α-cristobalite SiO2(101) with 4.9 single silanols per nm², reaction O-TaCl4* + H2O → O-TaCl3(OH)* + HCl (co-reactant's ligand exchange; following O-H* + TaCl5 → O-TaCl4* + HCl; the grafted Ta is bonded to one O and one OH of the surface), 1.63 nm² cell by rev-vdW-DF2//r2SCAN+rVV10 (remark: not checked against measurements) -> adsorption energy before reaction (negative if bound) -1.13 eV, reaction energy (from the separated reactants to the separated products) 0.01 eV, reaction energy (from the separated reactants to the separated products, at the best site found) -0.14 eV, reaction energy (from the separated reactants to the adsorbed products, before desorption) -0.38 eV, desorption energy of the gaseous product 0.39 eV
O-substituted monolayer MoS2 with 2.9 S atoms per nm² replaced, removal of one surface atom as MoO3(g), surface area of 1.40 nm² per cell by HSE06//r2SCAN+rVV10 (remark: not checked against measurements; an upper bound) -> removal energy (at the easiest site found, with any ligands taken from the surface) 11.85 eV
tetragonal (P42/nmc) ZrO2 with Y on 6.25% of the cation sites and compensating vacancies on 1.56% of the O sites, clamped to the polar phase's (001) plane at -2% biaxial strain, in its own lowest orientation, one quasi-random Zr30Y2O63 cell by r2SCAN+rVV10 (remark: not checked against measurements) -> shortest edge of the pseudocubic cell 4.975 Å, middle edge of the pseudocubic cell 5.139 Å, longest edge of the pseudocubic cell 5.175 Å
IGZO (InGaZnO4) in P2/m, No. 10, V_Ga–V_O, cation-ordered model, O sublattice site surrounded by 2 Ga + 2 Zn at 1.99 Å on average, spin moment 1 μB at charge +2 and 2 μB at charge +1, higher-energy local minimum at charge +2 by hybrid DFT (HSE06) (remark: may be a broken-symmetry spin state; one charge is never the lowest (negative U)) -> transition level above valence band (+2/+1) 0.33 eV, transition level below conduction band (+2/+1) 2.69 eV
the reaction Ti(CH3C(CH2)CH3)CpCl2* → TiCpCl2* + CH3C(CH2)CH3* on Al-terminated Al3Ti(110) by RPBE//rev-vdW-DF2 (remark: the barrier may be far too high, as the path may not begin at the reactant's lowest pose; the top lies below the separated reactants or products) -> activation barrier from the adsorbed reactant -0.31 eV
CFClI⁻ + H dissociation channel of electron attachment to an isolated CHFClI molecule by B2GP-PLYP-D3(BJ)//ωB97X-D3(BJ) (remark: not checked against measurements) -> thermochemical threshold energy at 0 K 1.75 eV
amorphous InGaZnO_x (In/Ga/Zn molar ratio 3/1/1), In atom (bonded to 4 O and 1 H; to 5 O without the defect; 1.79 Å from the defect) at an O vacancy holding two H (charge 0; as two H on metals; the missing O was bonded to 2 In and 2 Zn; nearest metals Zn at 1.9 Å, In at 2.2 Å, Zn at 2.5 Å, In at 2.5 Å and Zn at 3.0 Å) by LAK on r2SCAN geometries (remark: such values missed their lab check, which had only other elements; a learned potential made the glass) -> quadrupole coupling C_Q of ¹¹⁵In 292 MHz
m-ZrO2 (100) slab in vacuum (P21/c, 6 cation layers), 28 Å² surface cell, 1 × (one O swapped for 2 Cl) on each of the top and bottom faces by r2SCAN+rVV10 (remark: the same calculation in HSE06 missed its lab check; the k-mesh can miss a band edge) -> ionisation energy (from the bulk band edge, mean of both faces) 8.91 eV
dissociation of adsorbed SiH3SiH into adsorbed SiH3 and SiH on the Si-terminated NbSi2(10-12) surface by harmonic transition-state theory on r2SCAN+rVV10//rev-vdW-DF2 (remark: the same calculation in rev-vdW-DF2 missed its lab check on barriers) -> log10 of the forward rate constant in s⁻¹ (200 °C) 5.1, log10 of the forward rate constant in s⁻¹ (300 °C) 6.4, log10 of the forward rate constant in s⁻¹ (400 °C) 7.3, log10 of the backward rate constant in s⁻¹ (300 °C, per site at unit coverages) 3.5
amorphous TiO2 with 4.1 OH per nm², reaction C2H5O* + H2 → EtOH + H* at a full inhibitor layer of ethanol (bound by EtOH + OH* → C2H5O* + H2O; 4.1 per nm²), 1.46 nm² cell by r2SCAN+rVV10 (remark: one patch of a glass that a learned potential made) -> Bader charge of the reacting Ti atom at the transition state 2.29 e, Bader charge of the reacting O atom at the transition state -1.16 e
aqueous conversion of [Ta(C4H3O6)(OH)3]⁻ (distorted octahedral, singlet, ligand bound by 1 alcohol O and 2 carboxyl O, protonated at alcohol O) to [Ta(C4H3O6)(OH)3(H2O)]⁻ (octahedral, singlet, ligand bound by 1 alcohol O and 1 carboxyl O, protonated at alcohol O), balanced by liquid water; ligand, in any protonation state: L-tartrate by r2SCAN-D4/SMD//B3LYP-D4 with no outer waters (remark: not checked against measurements) -> standard Gibbs energy change at 25 °C 15.6 kJ/mol
amorphous In-Ga mixed oxide with a molar In-to-Ga ratio of 1:5, H that isn't a hydroxyl's at interstitial H (charge 0; with a neutral H atom or a hole on O) by LAK on r2SCAN geometries (remark: not checked against measurements; a learned potential made the glass; such forms are almost never the stable ones; most sites aren't minima in HSE06) -> isotropic ¹H hyperfine coupling (mean over 5 sites) 1235 MHz, isotropic ¹H hyperfine coupling (lowest of 5 sites) 1116 MHz, isotropic ¹H hyperfine coupling (highest of 5 sites) 1327 MHz, scatter (1σ) of the isotropic ¹H hyperfine coupling (over 5 sites) 82 MHz
the gas-phase dissociation InCl3(AsH3) → InCl2(AsH3) + Cl by B2GP-PLYP-D3(BJ)//ωB97X-D3(BJ) (remark: not checked against measurements) -> bond dissociation energy at 0 K 3.87 eV
copper (Cu) in Fm-3m, No. 225, I_i, most stable site, I takes a site of Cu and pushes that atom out, I next to 13 Cu, host Cu displaced off the lattice sites, I taken from HI with release of H2 by RPBE on rescaled r2SCAN geometries (remark: not checked against measurements; the small cell strains the interstitial, raising its energy) -> solution energy (without zero-point energy) 5.70 eV, solution energy (with zero-point energy from r2SCAN) 5.72 eV
thermal ALD of CoSi2 on Si-terminated CoSi2(111) from CoCp(CO)2, then SiH3N(CH3)2, doses: 10 Pa for 2 s then 100 Pa for 10 s, with 5 s purges by a mean-field microkinetic model on r2SCAN+rVV10//rev-vdW-DF2 (worse than guessing on published processes) (remark: this model missed its lab check; growth from the precursor alone may be false; the model has no sink for the precursor's carbon, so any that stays limits growth; no growth of CoSi2, with solid C favoured; that may be false, as this functional puts deposition too far uphill) -> net Co growth per cycle (100 °C) 0.00 atoms/nm², net Si growth per cycle (100 °C) 0.00 atoms/nm², net Co growth per cycle (300 °C) 0.00 atoms/nm², net Si growth per cycle (300 °C) 0.00 atoms/nm², net Co growth per cycle (400 °C) 0.019 atoms/nm², net Si growth per cycle (400 °C) 0.038 atoms/nm²
CO on Ir(111) bearing a (2×2) quarter layer of O at fcc sites, associative (non-dissociative) adsorption at 0.98 nm⁻² by rev-vdW-DF2 (remark: not checked against measurements) -> adsorption energy (negative if bound) -2.16 eV
Al(CH3)Cl2 on the Al/Sc-terminated (111) surface of Al3Sc by detailed balance with unit sticking on RPBE//rev-vdW-DF2 (remark: the same calculation in rev-vdW-DF2 missed its lab check on binding energies) -> log10 of the desorption rate constant in s⁻¹ (200 °C) 9.1, log10 of the desorption rate constant in s⁻¹ (300 °C) 10.3, log10 of the desorption rate constant in s⁻¹ (400 °C) 11.2
vapor-phase CH4 addition to OsO4 producing OsO2(CH3O)(OH) by PBE0-D3(BJ)//ωB97X-D3(BJ) (remark: not checked against measurements) -> activation enthalpy at 298 K (from separated reactants, singlet path) 165.0 kJ/mol
CaTiO3 in its perovskite form, (001) film clamped to the lattice of SrRuO3, space group Pmn21, pseudocubic axes a ≤ b by DFT-LDA (remark: not checked against measurements) -> lattice constant a 3.864 Å, lattice constant b 3.864 Å, lattice constant c 3.703 Å, volume per formula unit 55.30 Å³, mean bond angle at the anions that join octahedra 153.1 degrees
dissociation of adsorbed RuO2 into adsorbed RuO and O on C-precovered Ru(0001) (3.9 C atoms per nm²), in-plane cell area 1.02 nm² by optB88-vdW//rev-vdW-DF2 (remark: the same calculation in rev-vdW-DF2 missed its lab check on clean surfaces' barriers; the layer rearranges into a higher form than its reference, and a lower one may exist; the search may have missed a lower arrangement of the layer) -> reverse activation barrier from the separately adsorbed products 0.42 eV
BPSG with an atomic ratio B:P:Si = 3:2:14 (modeled as Si28B6P4O75), reaction P-O + H2 → P-H + H-O of one molecule with one P-O bond, local environment of one typical 1.57 Å bond: 4 O around the attacked P, 1 P and 1 Si around the departing O, with a 128° bond angle at the latter by rev-vdW-DF2 on r2SCAN+rVV10 geometries (remark: not checked against measurements; the glass is a bond-switching model) -> energy of the molecule beside the bond before it reacts (relative to the free gas and the empty glass) -0.07 eV
reaction H2* → 2 H* on Al-terminated γ-TiAl(110) by r2SCAN+rVV10//rev-vdW-DF2 (remark: not checked against measurements; the slab's lower magnetic state isn't used) -> reaction energy (each species adsorbed separately) -1.23 eV
gas-phase reaction HfCl3Br → HfCl3 + Br by a collision-limit estimate on ωB97M(2)//PBE0-D3(BJ) (remark: not checked against measurements) -> log10 of an upper bound on the high-pressure rate constant in s⁻¹ (200 °C) -31.5, log10 of an upper bound on the high-pressure rate constant in s⁻¹ (300 °C) -23.2, log10 of an upper bound on the high-pressure rate constant in s⁻¹ (400 °C) -17.3
aqueous Si-O bond scission in Si(CH3)3-OSiH3 (low-k OSG cluster model) by 2 HF, 3 extra explicit H2O, [preassociated etchant] = 1 M, direct route, no adduct by PBE0-D3(BJ)/SMD//B3LYP-D4 (remark: this method missed its lab check) -> Gibbs energy barrier at 25 °C (largest rise from the reactants or any minimum reached first) 93.6 kJ/mol, log10 of the Eyring rate per bond in s⁻¹ (25 °C, 1 mol/L of preassociated etchant) -3.6
Ca2MgPd2 in Immm, (001) top surface, current along [100], single crystal with fully diffuse surfaces by r2SCAN + a Boltzmann size-effect model (remark: not checked against measurements; its bulk resistivity comes from a calculation that missed its lab check) -> thin-film resistivity at 295 K (5 nm thick) 11.9 μΩ cm, thin-film resistivity at 295 K (10 nm thick) 9.16 μΩ cm, thin-film resistivity at 295 K (20 nm thick) 7.67 μΩ cm
zinc-blende SiGe in F-43m, No. 216, B_i, an ordered alloy, charge -1, Cs symmetry, local vibrational mode: the 3rd highest of 5 found about its light atoms by DFT (r2SCAN) (remark: the defect has a further local mode, which wasn't calculated; may depend on the cell's size and k-points) -> share of the mode's kinetic energy (on the defect's B) 0.81, share of the mode's kinetic energy (on a Si 2.06 Å from the defect's B) 0.11, share of the mode's kinetic energy (on a Ge 2.07 Å from the defect's B) 0.03, angle of the motion from a ⟨111⟩ direction (for the defect's B) 16 degrees
amorphous In-Ga mixed oxide with a molar In-to-Ga ratio of 3:1, O atom (of a hydroxyl; neighbours In at 2.13 Å (which has 6 O), In at 2.27 Å (6 O), In at 2.30 Å (6 O); H at 1.003 Å; 1.0 Å from the defect) at interstitial H (charge +1; as a hydroxyl; nearest metals In at 2.5 Å, In at 2.7 Å, In at 2.7 Å, In at 2.9 Å and In at 3.0 Å) by HSE06 on r2SCAN geometries (remark: such values missed their lab check; a learned potential made the glass; includes a lasting rearrangement of the glass) -> quadrupole coupling C_Q of ¹⁷O -3.75 MHz, field-gradient asymmetry η 0.65
Ti cluster of 6 atoms on the Si(111) surface, each top Si site bearing a single CH3, lowest-energy isomer identified, without surface reaction by HSE06+D3(BJ)//r2SCAN+rVV10 (remark: the same calculation in r2SCAN+rVV10 missed its lab check; may include a change of the surface itself; rests on an intact structure that is metastable against reacting with the surface; the program warned about an electronic state) -> binding energy per atom against free atoms (positive if bound) 2.10 eV, energy to split into adsorbed clusters of 4 and 2 atoms 2.98 eV
GaN:Sc (33.3 cat%), layered hexagonal structure with the layers fixed flat, in-plane cell vectors of the wurtzite phase's (0001) plane scaled by -2% biaxial strain, one special quasi-random Ga32Sc16N48 cell by HSE06 on r2SCAN+rVV10 geometries (remark: this method missed its lab check) -> calculated band gap (counting any defect levels) 3.47 eV
gas-phase reaction [In(OH)3]2 → 2 In(OH)3 by CCSD(T)//PBE0-D3(BJ) (remark: not checked against measurements) -> dissociation enthalpy at 298 K 207.2 kJ/mol
molybdenum (Mo) in Im-3m, No. 229, Sc on Mo's site at the 1/2⟨111⟩ screw dislocation, 1/2⟨111⟩ dislocation, line along ⟨111⟩, one defect every 8.1 Å along the dislocation by DFT (PBEsol) -> distance from Sc to its nearest atom (at the core) 2.69 Å, Löwdin charge of Sc (at the core) 0.16 e, distance of its best site from the core's centre 1.6 Å, excess Voronoi volume of its best site in the clean core 3.3 %
gaseous CaMe2, name: dimethylcalcium by binary-encounter-Bethe (BEB) theory on Hartree-Fock orbitals with an ωB97M-V threshold (remark: not checked against measurements) -> electron-impact ionization rate coefficient (Maxwellian electrons, kT = 2 eV) 1e-15 m³/s, electron-impact ionization rate coefficient (Maxwellian electrons, kT = 3 eV) 5.6e-15 m³/s, electron-impact ionization rate coefficient (Maxwellian electrons, kT = 5 eV) 2.6e-14 m³/s, electron-impact ionization rate coefficient (Maxwellian electrons, kT = 10 eV) 1e-13 m³/s